Simulation summary

According to r2SCAN, the 119Sn Mössbauer spectrum of Rh2FeSn (I4/mmm) has a chemical isomer shift of tin relative to SnO₂ or CaSnO₃ of 1.27 mm/s, a Mössbauer quadrupole splitting of tin of 0.23 mm/s, an electric field gradient Vzz at Sn of -2.81 ×10²¹ V/m² and an electric field gradient asymmetry η at the tin nucleus of 0.02.
At the r2SCAN level, Sn-119 Mossbauer data on tetragonal UAu₂Sn (I4/mmm) shows a chemical isomer shift of tin relative to SnO₂ or CaSnO₃ of 2.02 mm/s, a Mössbauer quadrupole splitting of tin of -0.66 mm/s, an electric field gradient Vzz at Sn of 7.91 ×10²¹ V/m² and an electric field gradient asymmetry η at the tin nucleus of 0.00.
According to r²SCAN+rVV10, Sn-119 Mossbauer data on orthorhombic Ag₂SnTe₃ (Imm2) has a chemical isomer shift of tin relative to SnO₂ or CaSnO₃ of 2.08 mm/s, a Mössbauer quadrupole splitting of tin of 0.89 mm/s, an electric field gradient Vzz at Sn of -10.2 ×10²¹ V/m² and an electric field gradient asymmetry η at the tin nucleus of 0.59.
At the r2SCAN level, the 119Sn Mössbauer spectrum of MgNiSnO4 (Imma) shows a chemical isomer shift of tin relative to SnO₂ or CaSnO₃ of 0.26 mm/s, a Mössbauer quadrupole splitting of tin of 0.92 mm/s, an electric field gradient Vzz at Sn of -10.4 ×10²¹ V/m² and an electric field gradient asymmetry η at the tin nucleus of 0.59.
At the r2SCAN level, Sn-119 Mossbauer data on orthorhombic Pt₂TlSn (Pmmn) shows a chemical isomer shift of tin relative to SnO₂ or CaSnO₃ of 1.71 mm/s, a Mössbauer quadrupole splitting of tin of -0.66 mm/s, an electric field gradient Vzz at Sn of 7.96 ×10²¹ V/m² and an electric field gradient asymmetry η at the tin nucleus of 0.20.
At the r2SCAN level, Sn-119 Mossbauer data on cubic NbNiSn (F4̄3m) shows a chemical isomer shift of tin relative to SnO₂ or CaSnO₃ of 1.42 mm/s and a Mössbauer quadrupole splitting of tin of 0.00 mm/s.
At the r2SCAN level, the 119Sn Mössbauer spectrum of Y3Ni2Sn2 (Immm) shows a chemical isomer shift of tin relative to SnO₂ or CaSnO₃ of 1.72 mm/s, a Mössbauer quadrupole splitting of tin of -0.41 mm/s, an electric field gradient Vzz at Sn of 4.96 ×10²¹ V/m² and an electric field gradient asymmetry η at the tin nucleus of 0.12.
According to r2SCAN, Sn-119 Mossbauer data on monoclinic Ag₆Au₃Sn (P2₁/m) has a chemical isomer shift of tin relative to SnO₂ or CaSnO₃ of 2.28 mm/s.